Computed values

We ran r²SCAN+rVV10 on the band of the bend of SiH bonded to three Si (8 modes per cell) at the reacting site after the step Si-H* + MoO2Cl2 → Si-MoO2Cl* + HCl on Si(110), with one H on each top Si atom (1.3 nm² cell) (remark: not checked against measurements; this method's intensities are noisy on Si and Ge, and weak ones by twofold or more; the product may have lower forms) and found that its infrared intensity per cell for polarization perpendicular to the surface is 4.6 km/mol.